Calculated properties

Formula	Symmetry	Case	Method	Remark	Result
orthorhombic NbTa₂Si₆	C222	(001) surface plane, 6.6 Å thin film	RPBE	-	density of states within about 0.2 eV of the Fermi level 0.820 states/eV per atom
hexagonal CoRh	P6̄m2	(112̄0) surface plane, 9.2 Å thin film	DFT-PBE	-	density of states within about 0.2 eV of the Fermi level 1.265 states/eV per atom; spin polarisation near the Fermi level -37.04 %; largest spin moment on one atom 2.090 μB
tetragonal Al₄CuPt	P4/mmm	-	DFT-PBEsol	-	density of states within about 0.2 eV of the Fermi level 0.343 states/eV per atom
rutile VO₂	-	(100) surface plane, 6.8 Å thin film	DFT-r2SCAN	-	density of states within about 0.2 eV of the Fermi level 0.345 states/eV per atom; spin polarisation near the Fermi level 100 %; largest spin moment on one atom 1.223 μB
monoclinic SnZrSe₄	P2/m	two-dimensional crystal, 1 ML	DFT-PBE	-	density of states within about 0.2 eV of the Fermi level 0.222 states/eV per atom
cubic Ti	Fm3̄m	-	DFT-PBEsol	-	density of states within about 0.2 eV of the Fermi level 1.641 states/eV per atom; mean Fermi velocity 3.581 10⁵ m/s
trigonal ZnSiP₂	P3m1	-	PBE+D3(BJ)	-	density of states within about 0.2 eV of the Fermi level 0.229 states/eV per atom; mean Fermi velocity 3.765 10⁵ m/s
monoclinic BiAs	C2/m	(100) surface plane, 10.8 Å thin film	DFT-PBEsol	-	density of states within about 0.2 eV of the Fermi level 0.144 states/eV per atom
orthorhombic Pt₂GeSi	Pmn2₁	-	DFT-r2SCAN	-	density of states within about 0.2 eV of the Fermi level 0.224 states/eV per atom
cubic V	Im3̄m	(110) surface plane, 6.4 Å thin film	DFT-PBEsol	-	density of states within about 0.2 eV of the Fermi level 1.690 states/eV per atom
orthorhombic TiZrSi₄	Amm2	(010) surface plane, 5.4 Å thin film	optB88-vdW	-	density of states within about 0.2 eV of the Fermi level 0.792 states/eV per atom
AlSb	-	(110) film, about 8 Å thick, with As for the outermost Sb	PBEsol+D3(BJ)	-	density of states within about 0.2 eV of the Fermi level 0.254 states/eV per atom
tetragonal Zr₂CN	P4/nmm	(100) surface plane, 8.2 Å thin film	DFT-PBEsol	-	density of states within about 0.2 eV of the Fermi level 0.348 states/eV per atom
Fe	Fm-3m	(001) surface, 5.5 Å film	DFT-PBEsol	-	density of states within about 0.2 eV of the Fermi level 0.804 states/eV per atom; spin polarisation near the Fermi level -26.73 %; largest spin moment on one atom 2.562 μB
Na4PdPtAs4	C2/m	(100) surface, 13.6 Å film	DFT-PBE	-	density of states within about 0.2 eV of the Fermi level 0.150 states/eV per atom
trigonal NiPd₂IrSi₂	P3m1	(112̄0) surface plane, 7.9 Å thin film	DFT-r2SCAN	-	density of states within about 0.2 eV of the Fermi level 0.508 states/eV per atom
B20 MnSi	-	(001) surface plane, 6.8 Å thin film	DFT (LDA)	-	density of states within about 0.2 eV of the Fermi level 0.643 states/eV per atom; spin polarisation near the Fermi level -16.86 %; largest spin moment on one atom 3.141 μB
MoW	-	thin film exposing the (010) face, parent-cubic {110} orientation, thickness of about 9 Å, with replacement of the outermost molybdenum by ruthenium	DFT (LDA)	-	density of states within about 0.2 eV of the Fermi level 1.177 states/eV per atom
rhombohedral Co₂Fe₃	R3̄m	(0001) surface plane, 4.1 Å thin film	DFT-r2SCAN	doubtful	density of states within about 0.2 eV of the Fermi level 0.541 states/eV per atom; spin polarisation near the Fermi level -66.66 %
Si2CGe	P3m1	(11-20) surface, 8.6 Å film	DFT-r2SCAN	-	density of states within about 0.2 eV of the Fermi level 0.149 states/eV per atom
InGaTe2	R-3m	-	RPBE	-	density of states within about 0.2 eV of the Fermi level 0.476 states/eV per atom; mean Fermi velocity 7.509 10⁵ m/s
rock-salt YS	-	-	DFT-PBE	-	density of states within about 0.2 eV of the Fermi level 0.465 states/eV per atom; mean Fermi velocity 8.564 10⁵ m/s
L12 Fe₃Al	Pm3̄m	(111) surface plane, 4.2 Å thin film	DFT (LDA)	-	density of states within about 0.2 eV of the Fermi level 1.106 states/eV per atom; spin polarisation near the Fermi level -66.65 %; largest spin moment on one atom 2.546 μB
CoB	Pnma	(001) surface, 3.9 Å film	DFT-PBEsol	-	density of states within about 0.2 eV of the Fermi level 1.159 states/eV per atom
hexagonal TiP	P6₃/mmc	(112̄0) surface plane, 6.9 Å thin film	DFT (LDA)	-	density of states within about 0.2 eV of the Fermi level 0.683 states/eV per atom
tetragonal Au₂Sc	I4/mmm	(001) surface plane, 17.6 Å thin film	DFT-r2SCAN	-	density of states within about 0.2 eV of the Fermi level 0.545 states/eV per atom
ZrSeTe	P3m1	sheet, 1 layer	DFT (LDA)	-	density of states within about 0.2 eV of the Fermi level 0.258 states/eV per atom
MoCrC2	P-3m1	-	DFT-PBEsol	-	density of states within about 0.2 eV of the Fermi level 0.446 states/eV per atom; mean Fermi velocity 2.988 10⁵ m/s; shear modulus (Hill average) 242.0 GPa; Young's modulus (Hill average) 592.7 GPa; elastic constant C11 578.5 GPa; elastic constant C12 204.3 GPa
rhombohedral PtNi	R3̄m	(101̄0) surface plane, 6.3 Å thin film	DFT-PBE	-	density of states within about 0.2 eV of the Fermi level 1.681 states/eV per atom; spin polarisation near the Fermi level -54.60 %; largest spin moment on one atom 0.871 μB
orthorhombic TiZrSi₂	Pmc2₁	(010) surface plane, 5.2 Å thin film	optB88-vdW	-	density of states within about 0.2 eV of the Fermi level 1.221 states/eV per atom
L12 Ag3Mg	Pm-3m	(111) surface, 4.8 Å film	DFT-PBE	doubtful: the k-mesh, or the interpolation on it, may be too coarse	density of states within about 0.2 eV of the Fermi level 0.361 states/eV per atom
Ni₂V	-	thin film exposing the (001) face, approximately 8 Å thick	DFT-PBE	-	density of states within about 0.2 eV of the Fermi level 1.407 states/eV per atom